TiSiS₂ (Pmm2) ([100] axis strained uniaxially by +1%) was studied in PBE+D3(BJ), where its volume equals 16.5 Å³/atom.